First-principles data

Task: estimate the r2SCAN result for neutral v_Ba in cubic LiBaF3 (Pm-3m, no. 221) (40-atom supercell).
Answer: net spin moment of the cell 2 μB and largest spin moment on one atom 0.088 μB

Task: estimate the HSE06@PBE result for Ga3Se2S (Cm).
Answer: theoretical band gap 1.73 eV